DFT results

[optB88-vdW] InGa2BAs4 (R3m, #160) (remark: doubtful: it includes the strain energy of another functional's geometry): energy of formation = -0.02 eV/atom
[OFR2] GaBAsSb (Pmm2, #25): energy of formation = 0.10 eV/atom